First-principles data

crystal & space group & system & functional & remark & result \\
\hline
amorphous InGaZnO$_4$ & - & Ga atom (bonded to 4 O; 3.26 Å from the defect) at an O vacancy holding two H (charge +2; as one H on metal and a hydroxyl; the missing O was bonded to 3 In and 1 Zn; nearest metals In at 1.8 Å, Zn at 2.0 Å, In at 2.4 Å, In at 2.6 Å and Ga at 3.5 Å) & r2SCAN & not checked against measurements; a learned potential made the glass; includes a lasting rearrangement of the glass; without the cell's charged background, about 0.2 eV higher per unit of positive charge; with the core hole its sign may differ & initial-state chemical shift of the Ga 1s binding energy from its mean in the defect-free film 0.28 eV; initial-state Ga 1s core-level binding energy shift relative to the same atom in the defect-free structure -0.10 eV \\
CdI2-type HfS$_2$ & - & Hf-site B, with the pure elements as reservoirs & rev-vdW-DF2 with HSE06 band edges & not checked against measurements & midgap formation energy 5.34 eV; favored charge state for the Fermi level at the gap center -1 e \\
a-HfO$_2$ with a surface OH coverage of 6.7 per nm² & - & reaction [C6H13S]* + HfCl4 → Cl* + [C6H13S]HfCl3 at a full inhibitor layer of hexanethiol (bound by HexSH + OH* → C6H13S* + H2O; 4.2 per nm²), 1.19 nm² cell & HSE06-D3(BJ)//r²SCAN+rVV10 & not checked against measurements; in the adsorbed product the ligand only bridges to the surface; one patch of a glass that a learned potential made; other bonds change too & reaction energy from the separated reactants to the adsorbed products -0.82 eV \\
the gas-phase ligand exchange IrF6 + BCl3 → IrClF5 + BCl2F & - & - & ωB97M-V//ωB97X-D3(BJ) & not checked against measurements; strong spin-orbit coupling is left out & enthalpy change from reactants to products at 298 K -91.1 kJ/mol; ΔG$_{rxn}$ (100 °C, 1 bar) -100.3 kJ/mol; ΔG$_{rxn}$ (200 °C, 1 bar) -102.8 kJ/mol; ΔG$_{rxn}$ (300 °C, 1 bar) -105.1 kJ/mol; ΔG$_{rxn}$ (400 °C, 1 bar) -107.5 kJ/mol \\
gaseous GaBr3 & - & - & HSE06-D3(BJ)//r²SCAN+rVV10 & only r2SCAN+rVV10 has a lab check's verdict & ΔE for 2 monomers → dimer, per dimer -0.97 eV \\
α-Al$_2$O$_3$ & #167 & Al-site Fe, charge -2, spin 3/2, about C3 symmetry, nucleus: Al with 6 O at 1.83 to 1.99 Å, 3.38 Å from the atom with the most spin, mean of 3 alike & HSE06 & - & ²⁷Al quadrupolar coupling constant -7.23 MHz; nuclear quadrupole coupling asymmetry η 0.17; Voronoi spin population of the atom 0.001 electrons \\
Al & #225 & (111) cleavage through a layer of substitutional Pt on Al sites, 3.63 Pt per nm² or 1 per 4 primitive cells of the plane, neutral cell, cut between atomic planes 2.30 Å apart & r2SCAN & - & energy per unit area to pull the two halves far apart without relaxation 1.994 J/m^2 \\
monoclinic ZrO$_2$ & #14 & Zr-site Re, net spin 1 μB at charge -2 and 0 μB at charge -3 & HISS & one charge is never the lowest (negative U); the spin is unsure & configuration-coordinate difference ΔQ between the q = -2 and q = -3 equilibrium geometries 7.86 amu^½ Å; ΔR$_{max}$ between charge states -2 and -3 0.98 Å \\
the gas-phase dissociative electron attachment e⁻ + tBuNH2 → NHtBu⁻ + H & - & parent molecule: tert-butylamine & ωB97M-V//ωB97X-D3(BJ) & not checked against measurements & thermodynamic threshold energy at 0 K 3.52 eV \\
the reaction Mo(N(CH3)2)* + H* → Mo* + HN(CH3)2* on Si-terminated tetragonal MoSi2(112) & - & - & r²SCAN+rVV10//rev-vdW-DF2 & the same calculation in rev-vdW-DF2 missed its lab check; the saddle is only one stage's, and another may be higher; DFT didn't follow the whole path & barrier height from the separately adsorbed reactants 1.63 eV \\
the gas-phase dissociative ionization e⁻ + NiFCl → NiCl + F⁺ + 2 e⁻ & - & - & PBE0-D3(BJ)//ωB97X-D3(BJ) & not checked against measurements & thermodynamic threshold energy at 0 K 22.11 eV \\
Si(100)-(2×1), with one F on each dimer atom & - & etch step F2(g) → F (on a further Si) + F (on the site's neighbour Si and a further Si), with the surface's Si-Si parted (the first reaction of F2 near the C-Si back bond of (*Si)2CF2; once the site has reacted with 1 F2; C in place of the reacting Si atom), 1.18 nm² cell & r²SCAN+rVV10 & not checked against measurements & reactant adsorption energy (negative if bound) -0.16 eV; energy change on forming the product from the separated reactants -6.28 eV \\
Ru & #194 & freestanding 2.35-nm-thick (10-10)-oriented thin film, 20 atomic layers, both faces Ru-terminated and cut 0.78 Å above the next layer, 300 K, current along [0001] & PBEsol on rescaled r²SCAN geometries & not checked against measurements; functionals differ widely on its moments & ballistic Landauer conductance per width 33.7 G₀/nm; specific ballistic conductance G$_b$/A 1.12 ×10¹⁵ S/m²; bulk-normalized ballistic conductance per area 0.662; bulk-normalized conductivity (CRTA, same τ as bulk) 0.442; percentage of ballistic conductance from the spin channel that dominates transport 50 % \\
reaction Ti(C6H6)2* → Ti(cyclo[CCHCHCHCHCH])(C6H6)* + H* on Si-terminated C49-TiSi2(021) (axes a < c < b) & - & - & rev-vdW-DF2 & this method puts whole depositions too far uphill & energy of reaction with all species adsorbed separately -1.40 eV \\
interstitial O in amorphous In-Ga-Zn oxide (In:Ga:Zn = 1:3:6) & - & at a site where it rests at charge 0 as a peroxide ion, with O bonded to Zn at 2.04 Å, In at 2.27 Å, Zn at 2.34 Å, and O bonded to Zn at 1.99 Å, Zn at 2.12 Å & DD-PBE0 & a learned potential made the glass; not checked against measurements, and a related check on crystals missed; one site in one model & (0/2-) charge transition level below the CBM 1.52 eV; (0/2-) charge transition level above the VBM 2.07 eV \\
gaseous AlCl2(NMe2) & - & name: dichloro(dimethylamido)aluminium & r²SCAN-D4//ωB97X-D3(BJ) & this method's mean absolute error is over its lab check's limit & IE_v 8.63 eV \\
an isolated pair of neutral Ne and P atoms & - & lowest electronic state found, relative to the separate atoms & scalar-relativistic PBE0 & not checked against measurements & interaction potential at an internuclear distance of 1.4 Å 6.742 eV; interaction potential at an internuclear distance of 1.5 Å 5.064 eV; interaction potential at an internuclear distance of 1.6 Å 3.968 eV; interaction potential at an internuclear distance of 1.8 Å 2.761 eV; interaction potential at an internuclear distance of 2 Å 1.533 eV; interaction potential at an internuclear distance of 2.2 Å 0.820 eV \\
aqueous [TiO(H$_2$P$_2$O$_7$)(H$_2$O)$_3$] complex & - & distorted octahedral, singlet, ligand bound by 2 phosphoryl O, protonated at phosphoryl O ×2; ligand, in any protonation state: pyrophosphate & ωB97M-V/SMD//B3LYP-D4 with no outer waters & - & lowest Wiberg bond order from Ti to the ligand's phosphoryl O 0.53; highest Wiberg bond order from Ti to the ligand's phosphoryl O 0.54; titanium–oxo Wiberg bond order (WBO) 2.01; smallest Ti–O(water) Wiberg bond index (WBI) 0.13; largest Ti–O(water) Wiberg bond index 0.35 \\
β-Si3N4(0001) with 6.0 OH and 6.0 NH per nm² & - & reaction Ru(tmm)(CO)3 → Ru(tmm)(CO)2* + CO (Ru(tmm)(CO)3 = tricarbonyl(trimethylenemethane)ruthenium), 1.50 nm² cell, gas at 10 Pa & transition-state theory on r²SCAN+rVV10 & not checked against measurements; the slab has a lower form; with estimated vibrations & E$_a$,des of the gaseous product at 250 °C (Arrhenius) 0.19 eV; log10 A (s⁻¹) for desorption of the gaseous product at 250 °C 13.5; common logarithm of k$_{des}$ in s⁻¹ for the volatile product at 250 °C 11.7 \\
anatase TiO$_2$ supercell of 16 formula units with 2 Ti replaced by Bi and 1 O vacancy & - & lowest arrangement found, stress-free, space group P-1, the ideal anatase cell's axes a ≤ b & PBEsol & the same calculation in r2SCAN+rVV10 missed its lab check; the anatase cell is partly reconstructed & frequency of the soft mode polarized along a 244 1/cm; soft-mode frequency along the b axis 219 1/cm; polar soft-mode frequency ω$_{SM}$ along c 26 1/cm; relative weight of the soft mode in the phonon part of the permittivity (E ∥ a) 0.17; proportion of the ionic dielectric response along b arising from the soft phonon 0.17; fractional soft-mode contribution to ε$_{ion}$ along c 0.12 \\
second transition state in the aqueous cleavage of the Si-N bond of Si(NH2)3-N(SiH3)2 (a cluster model of silicon nitride) by HF with H3PO4 & - & 3 further explicit waters, etchant at 1 mol/L, its parts already together, associative path; at this point: H transfer & B3LYP-D4/C-PCM & - & r(Si–N_leaving) 1.742 Å; absolute value of the imaginary frequency 450 1/cm \\
amorphous In-Ga-Zn oxide (In:Ga:Zn = 5:1:6) & - & O atom (of a hydroxyl; neighbours Zn at 1.90 Å (which has 4 O), In at 2.34 Å (4 O); H at 0.971 Å; 0.97 Å from the defect) at interstitial H (charge -1; as a hydroxyl; nearest metals Zn at 2.3 Å, Zn at 2.4 Å, In at 2.7 Å, In at 2.7 Å and In at 3.1 Å) & HSE06 ΔSCF on r²SCAN geometries & a learned potential made the glass; metals trap two of the electrons, and in HSE06 such forms are almost never as stable as charge +1; includes a lasting rearrangement of the glass; without the cell's charged background, about 0.2 eV higher per unit of positive charge & O 1s core-level binding energy shift relative to the O average in the defect-free film 0.59 eV \\
gaseous Al(OH) & - & name: hydroxoaluminium & ωB97X-D3(BJ) & - & r(Al-O) 1.678 Å \\
amorphous 4:2:3 indium-gallium-zinc oxide & - & O atom (bonded to 1 In, 1 Ga and 1 Zn; 2.35 Å from the defect) at interstitial H (charge -1; as a hydroxyl; nearest metals Zn at 2.5 Å, In at 2.7 Å, In at 2.7 Å, In at 2.9 Å and Ga at 3.1 Å) & LAK on r²SCAN geometries & such values missed their lab check; a learned potential made the glass; it may ionize in a larger cell; metals trap two of the electrons, and in HSE06 such forms are almost never as stable as charge +1; the sign means little, as η is near 1 & ¹⁷O QCC (C_Q) -3.04 MHz \\